Calculated properties

We ran r2SCAN+rVV10 on SiMe3Cl adsorbed on α-cristobalite SiO2(101) with 4.9 single silanols per nm² (adsorbed as the whole molecule, 0.61 per square nanometre) and found that its surface preparation energy (distortion to the adsorption geometry) is 0.18 eV, its adsorbate strain energy (distortion/interaction analysis) is 0.04 eV, its interaction energy between the deformed adsorbate and the deformed surface is -0.79 eV and its nonlocal dispersion contribution to the adsorption energy is -0.28 eV.